{"compound": "bare Ir(111)", "system": "surface Ir atom (bonded to 9 Ir, and to C and Cr of the adsorbate; 0.2 Å above the adsorbate-free surface's top heavy atom) beside reacted Cr(CO)6 (split into C4CrO4 (on Ir) and 2 × CO (on Ir)), coverage 0.98 per nm²", "method": "r2SCAN on r2SCAN+rVV10 geometries", "remark": "other products may be lower", "Bader charge of Ir (ground state) [e]": -0.06, "Bader charge of Ir (with the core hole, counting its charge) [e]": -0.21}